First-principles data

## Ag2 Pt3 in R-3m, no. 166, (10-11) surface plane, d_slab = 9.6 Å
r2SCAN+SOC results
remark: doubtful: it includes the strain energy of another functional's geometry
surface energy: 1.66 J/m2

## Sc2 Te4 Y1 in C2/m, no. 12, (001) surface plane, d_slab = 6.4 Å
HSE06 results
remark: doubtful: it includes the strain energy of another functional's geometry
surface energy: 0.89 J/m2

## Cu1 Sn2 in Fm-3m, no. 225, (111) surface plane, d_slab = 18.5 Å
HSEsol results
remark: doubtful: it includes the strain energy of another functional's geometry
surface energy: 0.61 J/m2

## FeGeO3 clinopyroxene in C2/c, no. 15, (110) surface plane, d_slab = 13.0 Å
PET-OMat-S (machine-learned potential) results
surface energy: 0.67 J/m2

## Al1 W2 in P-3m1, no. 164, (11-20) surface plane, d_slab = 6.6 Å
SevenNet-l3i5 (machine-learned potential) results
surface energy: 2.73 J/m2

## Ca3 Ge4 Zn2 in C2/m, no. 12, (010) surface plane, d_slab = 6.3 Å
r2SCAN results
surface energy: 0.93 J/m2

## Co1 Cu1 Ti6 in I4/mmm, no. 139, (100) surface plane, d_slab = 8.4 Å
PET-OMat-S (machine-learned potential) results
surface energy: 1.57 J/m2

## Ba2 C1 I2 N2 in C2/m, no. 12, (010) surface plane, d_slab = 9.5 Å
HISS results
remark: doubtful: it includes the strain energy of another functional's geometry
surface energy: 0.22 J/m2

## ordered In0.75Al0.25Sb in C2/m, no. 12, (100) surface plane, d_slab = 21.0 Å
PBEsol results
surface energy: 0.47 J/m2

## Si1 Ta1 Zr1 in P4/nmm, no. 129, (100) surface plane, d_slab = 3.8 Å
r2SCAN results
surface energy: 2.46 J/m2

## MgTi5 in P-6m2, (11-20) surface, 8.8 Å film
r2SCAN+rVV10 results
remark: doubtful: it includes the strain energy of another functional's geometry
surface energy: 1.94 J/m2

## CsK2OsO4 in I-4m2, (100) surface, 9.6 Å film
r2SCAN results
surface energy: 0.40 J/m2

## Au1 V8 in I4/mmm, no. 139, (110) surface plane, d_slab = 12.5 Å
rev-vdW-DF2 results
remark: doubtful: it includes the strain energy of another functional's geometry
surface energy: 3.23 J/m2

## Mn3 O6 Re1 in P2_1/c, no. 14, (010) surface plane, d_slab = 5.2 Å
r2SCAN results
remark: not the ground state
surface energy: 0.76 J/m2

## BaSr3S4 in P4/mmm, (110) surface, 9.1 Å film
PBEsol+D3(BJ) results
remark: doubtful: it includes the strain energy of another functional's geometry
surface energy: 0.68 J/m2

## Ba2 Bi1 Ca2 S1 Sb1 in I4mm, no. 107, (100) surface plane, d_slab = 13.0 Å
mBEEF results
remark: doubtful: it includes the strain energy of another functional's geometry
surface energy: 0.62 J/m2